Calculated properties

## thermal ALD of CuAl on Al/Cu-terminated η2-CuAl(001) (axes b < c < a) from [Cu(Me-amd)]2, then AlI3, then H2, doses: 10 Pa for 2 s then 100 Pa for 10 s then 100 Pa for 10 s, with 5 s purges, Me-amd: N,N'-dimethylacetamidinate
a mean-field microkinetic model on RPBE//rev-vdW-DF2 (worse than guessing on published processes) results
remark: this model missed its lab check; growth from the precursor alone may be false; the precursor already loosens a ligand as it lands; the model has no sink for the precursor's carbon, so any that stays limits growth; self-limited growth, off the film's composition, with solid C favoured
net Al loading per cycle at T = 200 °C: 0.00 atoms/nm²
net Cu loading per cycle at T = 200 °C: 0.76 atoms/nm²

## AlSb (F-43m) with Zn on 6.25% of the Al sites (1.1×10²¹ cm⁻³), periodic array of neutral dopants, at the undoped r2SCAN+rVV10 lattice, no spin-orbit coupling
HSE06 on r2SCAN geometries results
remark: this method missed its lab check
calculated Δ(EC − EV) on doping for the host-like band edges: -0.063 eV

## amorphous oxide with a metal composition of In:Ga:Zn = 5:1:6, O atom (neighbours Zn at 1.91 Å (which has 4 O), Zn at 2.06 Å (4 O), Zn at 2.07 Å (4 O), In at 2.14 Å (2 O); 3.1 Å from the defect) at an O vacancy holding one H (charge 0; as H on metal; the missing O was bonded to 2 In and 2 Zn; nearest metals In at 1.6 Å, In at 2.1 Å, Zn at 2.3 Å, Zn at 3.1 Å and Zn at 3.5 Å)
r2SCAN results
remark: not checked against measurements; a learned potential made the glass; it may ionize in a larger cell; this form is never the stable one in HSE06
¹⁷O isotropic hyperfine coupling constant: -48.6 MHz
¹⁷O hyperfine coupling Axx (smallest-magnitude principal value): -38.0 MHz
intermediate-magnitude ¹⁷O A-tensor principal component: -38.2 MHz
principal ¹⁷O hyperfine coupling constant of largest magnitude: -69.6 MHz

## bare RuAl(110) surface, ordered monolayer of the amine C18H39N (R-NH2 → RNH2*, R = octadecyl), 3.99 molecules/nm², 1 per cell
BEEF-vdW on rev-vdW-DF2 geometries results
remark: this kind of calculation missed its lab check; r2SCAN+rVV10's magnetism here may be an artefact; such changes were mostly too negative
ΔΦ: -2.57 eV